First-principles data

- AsPO$_{4}$ [Cc, monoclinic]: DFT-r2SCAN ε$_{s}$ 10.3
- BaGeN$_{2}$ [Cmce, orthorhombic]: DFT-r2SCAN ε$_{s}$ 17.1
- LaCsO$_{2}$ [P6$_{3}$/mmc, hexagonal]: DFT-PBEsol ε$_{s}$ 20.9
- NbIrBa$_{2}$O$_{6}$ [Fm$\bar{3}$m, cubic]: r2SCAN+rVV10 ε$_{s}$ 20.9
- VCsTeO$_{6}$ [Ima2, orthorhombic]: DFT-HSE06 ε$_{s}$ 23.6
- KInTe2 [I4/mcm]: r2SCAN+rVV10 ε$_{s}$ 10.5
- CsNiTlAs2 [Cmcm]: r2SCAN+rVV10 ε$_{s}$ 22.6
- MgCaGeO$_{4}$ olivine: r2SCAN+rVV10 ε$_{s}$ 7.3